LAK on r2SCAN geometries gives a Ga atom (bonded to 5 O; to 4 O without the defect; 3.42 Å from the defect) at interstitial H (charge -1; as H on metal; nearest metals Ga at 1.6 Å, Ga at 2.1 Å, Ga at 3.0 Å, Ga at 3.1 Å and Zn at 3.3 Å) in amorphous Ga-Zn mixed oxide with a molar Ga-to-Zn ratio of 5:1 (remark: such values missed their lab check; a learned potential made the glass; usually not the lowest form at this charge; includes a lasting rearrangement of the glass) a ⁷¹Ga QCC (C_Q) of 12.1 MHz.
HSE06 on r2SCAN geometries predicts that a Ga atom (bonded to 4 O; 3.03 Å from the defect) at an O vacancy holding one H (charge -1; as H on metal; the missing O was bonded to 2 In and 1 Ga; nearest metals Ga at 1.8 Å, In at 1.8 Å, In at 2.0 Å, Ga at 3.2 Å and Ga at 3.2 Å) in amorphous In-Ga-Zn oxide (In:Ga:Zn = 1:3:2) (remark: such values missed their lab check; a learned potential made the glass; it may ionize in a larger cell; metals trap two of the electrons, and in HSE06 such forms are almost never as stable as charge +1) has a ⁷¹Ga QCC (C_Q) of 13.0 MHz.
LAK on r2SCAN geometries predicts that a Ga atom (bonded to 5 O at 1.85 to 2.07 Å) (the lower in coupling of 2 such) in amorphous In-Ga mixed oxide with a molar In-to-Ga ratio of 1:5 (defect-free, quenched sample 1) (remark: such values missed their lab check; a learned potential made the glass) has a ⁷¹Ga QCC (C_Q) of -22.0 MHz.
HSE06 on r2SCAN geometries gives a Ga atom (bonded to 5 O; 3.97 Å from the defect) at an O vacancy holding one H (charge +1; as H on metal; the missing O was bonded to 1 In and 2 Ga; nearest metals Ga at 1.9 Å, In at 2.5 Å, Ga at 2.9 Å, Ga at 2.9 Å and Ga at 3.3 Å) in amorphous In-Ga-Zn oxide (In:Ga:Zn = 1:4:1) (remark: such values missed their lab check; a learned potential made the glass) a ⁷¹Ga QCC (C_Q) of -11.1 MHz.